Calculated properties

MS-PBEl predicts that Sr2RhAl (R3m) has a heat of formation of -0.4 eV atom⁻¹.
PET-OMat-S (machine-learned potential) gives trigonal Sn2VMo2Se10 (P-3m1, #164) (remark: doubtful: it includes the strain energy of another functional's geometry) a heat of formation of -0.3 eV atom⁻¹.
r²SCAN+D3(BJ) gives triclinic C7H5NS5 (P-1, #2) (uniaxial strain ε = -0.5% along [100]) a volume per atom of 14 Å3/atom.
rMS-RPBEl predicts that rhombohedral Hf3CrN4 (R-3m, #166) has a D(E) averaged from about 0.2 eV below to about 0.2 eV above EF of 0.249 states/eV per atom, a spin polarisation near the Fermi level of -24.14 % and a max. atomic spin moment ms of 2.132 μB.
hybrid DFT (HSE06) gives orthorhombic ordered ZnSe0.5Te0.5 (Pmmn, #59) a D(E) averaged from about 0.2 eV below to about 0.2 eV above EF of 0.133 states/eV per atom.
DFT (r2SCAN) predicts that Zr2WSi2 (P4/mbm) has a cell length a of 6.698 Å, a unit-cell parameter c of 3.796 Å, a ρ of 8.239 g/cm³, a mean NN distance of 2.562 Å, a d_min(Si–first shell) of 2.424 Å and a first-shell Si bond distance (max.) of 2.795 Å.
In experiments on unstrained NbB2 (ε, AlB2 type, P6/mmm), the Young's modulus is 637 GPa. DFT (PBEsol) gives hexagonal NbB2 (P6/mmm, #191) (lattice parameters set to WB2 values) a D(E) averaged from about 0.2 eV below to about 0.2 eV above EF of 0.330 states/eV per atom, a Fermi-surface average of vF of 8.697 10⁵ m/s, an arithmetic mean of the Voigt and Reuss shear moduli of 238.0 GPa, a VRH Young's modulus of 585.5 GPa, a C11 of 728.5 GPa and a C12 of 148.0 GPa.
DFT (r2SCAN) gives Pb4Ge3Sn (Cmm2) (+3% biaxial strain in the (100) plane) a cell length a of 8.359 Å, a cell parameter along the b axis of 9.462 Å, a unit-cell parameter c of 6.914 Å, a ρ of 7.078 g/cm³, a mean NN distance of 2.678 Å and a d_min(Sn–first shell) of 2.671 Å.